crystal; space group; method; result
ZnTiTeO6; P-31c; r²SCAN; "rms displacement along one axis at 0 K (Zn) 0.047 Å; rms displacement along one axis at 0 K (Ti) 0.042 Å; rms displacement along one axis at 0 K (Te) 0.030 Å; rms displacement along one axis at 0 K (O) 0.053 Å"
elpasolite Cs2NaScF6; Fm-3m; r²SCAN; "rms displacement along one axis at 0 K (Cs) 0.043 Å; rms displacement along one axis at 0 K (Na) 0.068 Å; rms displacement along one axis at 0 K (Sc) 0.044 Å; rms displacement along one axis at 0 K (F) 0.069 Å"